Calculated properties

crystal; space group; method; lattice parameter a [angstrom]; b [angstrom]; cell length c [angstrom]; ρ_calc [g/cc]; average nearest-neighbor distance [angstrom]; lattice parameter β (conventional cell) [deg]
monoclinic Sr3PdCu; P21/m; r²SCAN; 7.352; 4.198; 11.11; 4.309; 2.910; 103.4